Within r2SCAN+rVV10, CsTmZnTe3 (Cmcm) is found to have an electron effective mass along the a axis of 0.20 mₑ, an electron effective mass me* along the c direction of 1.0 mₑ and a me* along b of 8.4 mₑ.

Within r2SCAN meta-GGA, Pa3SiN6 (Cmc2_1) is found to have an electron effective mass me* along the c direction of 4.0 mₑ, a me* along b of 6.7 mₑ and an electron effective mass along the a axis of 8.7 mₑ.

Within r2SCAN+rVV10, AgC6F5 (Cmcm) is found to have an electron effective mass me* along the c direction of 0.81 mₑ, a me* along b of 2.4 mₑ and an electron effective mass along the a axis of 8.6 mₑ.

CuHgPaTe3 (P2_1/m) was studied in r2SCAN+rVV10, where its me* along b equals 4.0 mₑ, its conduction-band effective mass 6° off the bc-plane normal equals 26 mₑ and its electron effective mass in a direction tilted 6 degrees from the c axis equals 41 mₑ.

Within r2SCAN+rVV10, Li2Ba2AsP (P-6m2) is found to have an ab-plane effective electron mass of 0.39 mₑ and an electron effective mass me* along the c direction of 0.59 mₑ.

SeICl (P1) was studied in r2SCAN+rVV10, where its electron effective mass at 19° from [1−11] equals 0.36 mₑ, its electron effective mass at 7° from [10−1] equals 0.67 mₑ and its electron effective mass at 4° from [111] equals 15 mₑ.

Within r2SCAN meta-GGA, cobalt diphosphide (P2_1/c) is found to have a conduction-band effective mass 32° off the bc-plane normal of 0.58 mₑ, an electron effective mass in a direction tilted 32 degrees from the c axis of 1.8 mₑ and a me* along b of 3.0 mₑ.

Sr2ErGaS5 (Cmc21) was studied in r2SCAN meta-GGA, where its electron effective mass along the a axis equals 0.19 mₑ, its electron effective mass me* along the c direction equals 0.52 mₑ and its me* along b equals 1.6 mₑ.

Within r2SCAN meta-GGA, Ca2HgO2Br2 (C2/m) is found to have a me* at 10° from a of 0.45 mₑ, an effective electron mass at 10° to the ab-plane normal of 0.57 mₑ and a me* along b of 0.71 mₑ.

KPd2(PO4)3 (R-3) was studied in r2SCAN meta-GGA, where its ab-plane effective electron mass equals 3.8 mₑ and its electron effective mass me* along the c direction equals 3.9 mₑ.

Cs4Pu3O10 (Amm2) was studied in r2SCAN meta-GGA, where its me* along b equals 3.0 mₑ and its electron effective mass along the a axis equals 21 mₑ.

FrSnP (P6_3mc) was studied in r2SCAN+rVV10, where its ab-plane effective electron mass equals 0.21 mₑ and its electron effective mass me* along the c direction equals 0.14 mₑ.

Within r2SCAN meta-GGA, Li2CuF6 (Pnnm) is found to have a me* along b of 16 mₑ and an electron effective mass along the a axis of 18 mₑ.

Within r2SCAN meta-GGA, SrMnGe (P4/nmm) is found to have an ab-plane effective electron mass of 0.34 mₑ and an electron effective mass me* along the c direction of 1.8 mₑ.

Within r2SCAN meta-GGA, NaSc(CN2)2 (Pbcn) is found to have an electron effective mass along the a axis of 1.2 mₑ, an electron effective mass me* along the c direction of 5.1 mₑ and a me* along b of 12 mₑ.

Within r2SCAN meta-GGA, Sm2Bi2Ti3O12 (I4/mmm) is found to have an ab-plane effective electron mass of 0.46 mₑ.

Within r2SCAN+rVV10, Cs3GeSe3 (C2/c) is found to have a conduction-band effective mass 10° off the bc-plane normal of 0.59 mₑ, a me* along b of 1.0 mₑ and an electron effective mass in a direction tilted 10 degrees from the c axis of 1.3 mₑ.

SrAu2SnS4 (I222) was studied in r2SCAN+rVV10, where its electron effective mass along the a axis equals 0.33 mₑ, its me* along b equals 0.40 mₑ and its electron effective mass me* along the c direction equals 0.60 mₑ.

Within r2SCAN+rVV10, K2NaInSb2 (Cmce) is found to have an electron effective mass along the a axis of 0.24 mₑ, an electron effective mass me* along the c direction of 0.27 mₑ and a me* along b of 0.40 mₑ.

Tl3Sc3PaSe8 (R-3m) was studied in r2SCAN+rVV10, where its ab-plane effective electron mass equals 2.5 mₑ and its electron effective mass me* along the c direction equals 3.9 mₑ.

Within r2SCAN meta-GGA, K2CaCd2O4 (C2/m) is found to have an effective electron mass at 18° to the ab-plane normal of 0.31 mₑ, a me* at 18° from a of 0.72 mₑ and a me* along b of 0.82 mₑ.

K3Sm2ErTe6 (C2/m) was studied in r2SCAN+rVV10, where its electron effective mass along the a axis equals 0.41 mₑ, its me* along b equals 0.41 mₑ and its effective electron mass along c* equals 0.73 mₑ.

Ba2MgAs2 (Ibam) was studied in r2SCAN+rVV10, where its electron effective mass me* along the c direction equals 0.21 mₑ, its me* along b equals 0.58 mₑ and its electron effective mass along the a axis equals 0.80 mₑ.

BaCa3Br8 (R-3m) was studied in r2SCAN+rVV10, where its ab-plane effective electron mass equals 0.74 mₑ and its electron effective mass me* along the c direction equals 1.1 mₑ.

manganese(II) aluminate (Imma) was studied in r2SCAN+U, where its electron effective mass along the a axis equals 0.36 mₑ, its me* along b equals 0.38 mₑ and its electron effective mass me* along the c direction equals 0.39 mₑ.

CrSbO4 (I41md) was studied in r2SCAN+U, where its ab-plane effective electron mass equals 0.42 mₑ and its electron effective mass me* along the c direction equals 0.35 mₑ.

Freon 31 (P2_1) was studied in r2SCAN+rVV10, where its electron effective mass along the a axis equals 3.2 mₑ, its effective electron mass along c* equals 4.4 mₑ and its me* along b equals 4.9 mₑ.

Within r2SCAN meta-GGA, Lu2ZrO5 (Cmcm) is found to have a me* along b of 0.47 mₑ, an electron effective mass me* along the c direction of 0.52 mₑ and an electron effective mass along the a axis of 0.54 mₑ.

C14H11BrO2S (P2_1) was studied in r2SCAN+rVV10, where its electron effective mass along the a axis equals 6.3 mₑ.

Na2TcI6 (R-3) was studied in r2SCAN+rVV10, where its ab-plane effective electron mass equals 3.3 mₑ and its electron effective mass me* along the c direction equals 2.4 mₑ.

BaCu2F8 (C2) was studied in r2SCAN meta-GGA, where its me* at 32° from a equals 6.8 mₑ, its me* along b equals 8.2 mₑ and its effective electron mass at 32° to the ab-plane normal equals 8.5 mₑ.

C3H8S2 (P2_1/c) was studied in r2SCAN+rVV10, where its conduction-band effective mass 9° off the bc-plane normal equals 1.1 mₑ, its electron effective mass in a direction tilted 9 degrees from the c axis equals 1.6 mₑ and its me* along b equals 3.1 mₑ.